DFT results

[DFT-r2SCAN] monoclinic Ba₃Si₄P₆ (P2₁/m): elastic shear modulus = 34 GPa, tensile modulus = 85.7 GPa
[DFT-r2SCAN] monoclinic magnesium pyrovanadate (C2/c): formation energy from the elements = -2.77 eV per atom [experimental value: Mg2V2O7 (triclinic, P-1): formation enthalpy = -2835.9 kJ/mol (298 K)]
[DFT-r2SCAN] Cr3AlC2 (P63/mmc): mass density = 5.26 g/cm3, decomposition energy (negative if stable) = 36 meV atom⁻¹, cohesive energy of the solid = 4.94 eV per atom, N(E_F) = 0.59 per eV per atom
[DFT-r2SCAN] trigonal Nb₂CuCS₂ (P3m1): calculated E_gap = 0.00 eV